Al1 C2 Cr2 Hf1 [P6_3/mmc, No. 194] | PBEsol | enthalpy of formation -0.4 eV per atom
Se1 Te1 Zr1 [C2/m, No. 12] | HSE06+D3(BJ) (remark: doubtful: it includes the strain energy of another functional's geometry) | enthalpy of formation -1.3 eV per atom
C8H4Cr2S8P2 [Cmce, No. 64] | r2SCAN (remark: doubtful: it includes the strain energy of another functional's geometry) | enthalpy of formation 0.4 eV per atom
Ca1 Hf1 O6 Pb2 [F-43m, No. 216] | r2SCAN (remark: doubtful: two programs disagree under PBEsol) | enthalpy of formation -2.3 eV per atom
ordered AgAl0.5In0.5S0.5Te1.5 [P1, No. 1] | r2SCAN | enthalpy of formation -0.5 eV per atom
MnFe3Pd3Ni [Pmm2] | SevenNet-0 (machine-learned potential) | enthalpy of formation 0.0 eV per atom
Cs2 Hg1 Rb2 Sb2 [R-3m, No. 166] | PBEsol | enthalpy of formation -0.4 eV per atom
ordered CdS0.25Se0.5Te0.25 [I-4m2, No. 119] | TPSS (remark: doubtful: it includes the strain energy of another functional's geometry) | enthalpy of formation -0.4 eV per atom
O7 P4 S1 [P-1, No. 2] | r²SCAN+D4 (remark: doubtful: it includes the strain energy of another functional's geometry) | enthalpy of formation -1.8 eV per atom
Fe2 O6 Pb1 Zr1 [R32, No. 155] | PBEsol (remark: doubtful) | enthalpy of formation -1.7 eV per atom
Hf1 Ni4 Pt1 [F-43m, No. 216] | optB88-vdW (remark: doubtful: it includes the strain energy of another functional's geometry) | enthalpy of formation -0.5 eV per atom
Ga3 Li3 Pd1 Sn2 [P-62m, No. 189] | AM05 (remark: doubtful: it includes the strain energy of another functional's geometry) | enthalpy of formation -0.4 eV per atom
Zr6C2O [P42/mnm] | HSE06 | enthalpy of formation -1.1 eV per atom
Ge1 Mn2 W1 [P4/mmm, No. 123] | MACE-MPA-0 (machine-learned potential) | enthalpy of formation 0.0 eV per atom
K3ScCo2O6 [Pnnm] | PBE+U | enthalpy of formation -2.0 eV per atom
MgPbS2 [Pmc21] | HSE06 | enthalpy of formation -1.0 eV per atom
Ag2 Co2 Cu1 Ru1 [C2/m, No. 12] | r2SCAN | enthalpy of formation 0.4 eV per atom
Hf2 S1 Se5 Sn1 [Cm, No. 8] | r²SCAN+D3(BJ) | enthalpy of formation -1.2 eV per atom
Nb1 Pt2 W1 [Cmmm, No. 65] | SevenNet-l3i5 (machine-learned potential) | enthalpy of formation -0.4 eV per atom
MoPt [Pmma] | PBEsol | enthalpy of formation -0.4 eV per atom
C2 Cs1 Pd1 Rb1 [P3m1, No. 156] | PET-OMat-S (machine-learned potential) | enthalpy of formation 0.0 eV per atom
SnVS4 [R3m] | r²SCAN+D3(BJ) (remark: doubtful: it includes the strain energy of another functional's geometry) | enthalpy of formation -0.6 eV per atom
C1 Ge1 Sn2 [P-6m2, No. 187] | PET-OMAD-S (machine-learned potential) | enthalpy of formation 0.6 eV per atom
Ga4 Hg1 In1 S8 [P-42m, No. 111] | r2SCAN | enthalpy of formation -0.6 eV per atom
Cr1 Mn3 Mo2 [R-3m, No. 166] | RPA@r²SCAN (remark: doubtful: it includes the strain energy of another functional's geometry) | enthalpy of formation 0.0 eV per atom
Mo1 Ru1 Si1 [P-6m2, No. 187] | HSE06 | enthalpy of formation -0.4 eV per atom
Ba1 Ir1 P2 Rh1 [I-4m2, No. 119] | optB88-vdW | enthalpy of formation -0.9 eV per atom
ordered Ga0.5Al0.5Sb [Cm, No. 8] | LDA (remark: doubtful: it includes the strain energy of another functional's geometry) | enthalpy of formation 0.0 eV per atom
Hf1 Rh5 Y4 [P4/mmm, No. 123] | MACE-MPA-0 (machine-learned potential) | enthalpy of formation -0.9 eV per atom
V2CrN [P63/mmc] | RPA@PBEsol (remark: doubtful: it includes the strain energy of another functional's geometry) | enthalpy of formation -0.5 eV per atom
InAl5NSb5 [P3m1] | TPSS (remark: doubtful: it includes the strain energy of another functional's geometry) | enthalpy of formation 0.0 eV per atom
In1 La3 Mg2 [Cmmm, No. 65] | MACE-MPA-0 (machine-learned potential) | enthalpy of formation -0.3 eV per atom